Computed values

Within r²SCAN, an O atom (bonded to 2 In, 1 Ga and 1 Zn at 1.84 to 2.25 Å) in low-density amorphous structure of InGaZnO4 at 5.53 grams per cubic centimetre (no defects, quench #2) (remark: such values missed their lab check; a learned potential made the glass) is found to have a nuclear quadrupole coupling constant C_Q of ¹⁷O of -1.89 MHz and an asymmetry ηQ of the quadrupole coupling tensor of 0.72.